DFT results

Within r2SCAN meta-GGA, an O atom (bonded to 4 In; 2.73 Å from the defect) at interstitial H (charge -1; as H on metal; nearest metals Zn at 1.7 Å, In at 1.8 Å, In at 3.1 Å, Zn at 3.1 Å and In at 3.3 Å) in a-In-Zn-O (cation ratio In:Zn = 1:1) (remark: such values missed their lab check; a learned potential made the glass; usually not the lowest form at this charge; includes a lasting rearrangement of the glass) is found to have a ¹⁷O NMR quadrupolar coupling parameter C_Q of -2.58 MHz and a quadrupolar asymmetry of 0.64.
Within RPBE//rev-vdW-DF2, an adlayer of NbCp on Si-terminated NbSi2(10-12) (surface cell area 1.53 nm²) (remark: not checked against measurements; the program warned about an electronic state) is found to have an adsorbate formation energy averaged over the layer, 5.2 nm⁻², with chemical potentials set by Nb(s), CH₄(g) and H₂(g) of 7.33 eV.